First-principles data

Within r2SCAN+rVV10, rhombohedral CuInO₂(011̄2) deposited on hexagonal InN(101̄0) is found to have a work of separation of 1.53 J/m², a shortest distance across of 1.90 Å and an interface dipole of 0.111 eV.

P42/mnm TiO2(100) on Fm-3m CrN(100) was studied in r2SCAN+rVV10, where its work of separation equals 1.62 J/m², its shortest distance across equals 1.93 Å and its interface dipole equals 1.53 eV.

Within r2SCAN+rVV10, hexagonal WS₂(0001) deposited on TiO₂(101) (P4₂/mnm) is found to have a work of separation of 0.372 J/m², a shortest distance across of 3.00 Å and an interface dipole of -0.220 eV.

bcc Na(110) deposited on AuCu3-type TmIn₃(100), coincidence cell 4 was studied in r2SCAN+rVV10, where its work of separation equals 1.15 J/m², its shortest distance across equals 3.16 Å and its contact potential equals -1.40 eV.

orthorhombic Bi₂TeO₆(010) deposited on cubic MgS(100) was studied in r2SCAN+rVV10, where its work of separation equals 1.52 J/m², its shortest distance across equals 2.02 Å and its interface dipole equals 1.04 eV.

Within r2SCAN+rVV10, 413 MAX phase AlTi₄N₃(0001) deposited on InSe(0001) (P6₃/mmc) (remark: this method failed a lab check: work of separation) is found to have a work of separation of 2.25 J/m².

Within r2SCAN+rVV10, cubic Cu₃Au(110) deposited on tetragonal TaMoN(001) is found to have a work of separation of 1.98 J/m², a shortest distance across of 2.16 Å and a contact potential of 1.79 eV.

Pnma Co2Si(001) on F-43m ZnTe(110) was studied in r2SCAN+rVV10 (remark: this method failed a lab check: work of separation), where its work of separation equals 1.68 J/m².

cubic YPt₃(111) deposited on cubic ScPt₃(111) was studied in r2SCAN+rVV10, where its work of separation equals 4.29 J/m², its shortest distance across equals 2.80 Å and its contact potential equals -0.644 eV.

Within r2SCAN+rVV10, orthorhombic GeS(100) deposited on orthorhombic LaOS(110) is found to have a work of separation of 0.542 J/m², a shortest distance across of 2.45 Å and an interface dipole of 0.987 eV.

cubic LaP(100) deposited on tetragonal LaCuOS(001) was studied in r2SCAN+rVV10, where its work of separation equals 1.64 J/m², its shortest distance across equals 2.23 Å and its interface dipole equals -1.15 eV.

rock-salt NdN(100) deposited on cubic AlAs(100) was studied in r2SCAN+rVV10, where its work of separation equals 1.50 J/m², its shortest distance across equals 1.86 Å and its interface dipole equals -2.45 eV.

Within r2SCAN+rVV10, fcc Pt(110) deposited on cubic SrN₂O₆(110), coincidence cell 2 (remark: this method failed a lab check: work of separation) is found to have a work of separation of 0.626 J/m².

monoclinic AlGa₃N₄(010) [wurtzite (11-20)] deposited on cubic Ba₂MgWO₆(111) was studied in r2SCAN+rVV10, where its work of separation equals 1.23 J/m², its shortest distance across equals 1.85 Å and its interface dipole equals 2.87 eV.

Within r2SCAN+rVV10, C40 NbGe₂(0001) deposited on hexagonal WSe₂(0001) (remark: this method failed a lab check: work of separation) is found to have a work of separation of 0.525 J/m².

Within r2SCAN+rVV10, tetragonal NbTe₄(100) deposited on cubic AuZn(110) is found to have a work of separation of 0.841 J/m², a shortest distance across of 2.73 Å and a contact potential of -0.0595 eV.

rhombohedral KErS₂(101̄1) deposited on rhombohedral Bi₂GeTe₄(0001) was studied in r2SCAN+rVV10, where its work of separation equals 0.225 J/m², its shortest distance across equals 3.31 Å and its interface dipole equals -0.672 eV.

zircon-type ZrSiO₄(100) deposited on orthorhombic Ca₃GeO(110) was studied in r2SCAN+rVV10, where its work of separation equals 1.63 J/m², its shortest distance across equals 2.00 Å and its interface dipole equals 0.702 eV.

I41/amd Sn(110) on Fm-3m BaF2(110) was studied in r2SCAN+rVV10 (remark: this method failed a lab check: work of separation), where its work of separation equals 0.244 J/m².

I41/amd TiO2(112) on F-43m GaAs(110) was studied in r2SCAN+rVV10, where its work of separation equals 0.479 J/m², its shortest distance across equals 1.86 Å and its interface dipole equals 0.147 eV.

Within r2SCAN+rVV10, bcc Nb(110) deposited on rhombohedral NdAlO₃(112̄0), coincidence cell 3 (remark: this method failed a lab check: work of separation) is found to have a work of separation of 1.96 J/m².

Within r2SCAN+rVV10, P21/c Pt5Se4(001) on P63/m Nb3S4(10-10) is found to have a work of separation of 1.57 J/m², a shortest distance across of 2.36 Å and a contact potential of 1.81 eV.

Within r2SCAN+rVV10, A15 Nb₃Te(100) deposited on fcc Cu(100), coincidence cell 3 is found to have a work of separation of 2.83 J/m², a shortest distance across of 2.40 Å and a contact potential of -0.868 eV.

Within r2SCAN+rVV10, Fm-3m TiN(100) on Pna21 BeSiN2(100) (remark: this method failed a lab check: work of separation) is found to have a work of separation of 1.96 J/m².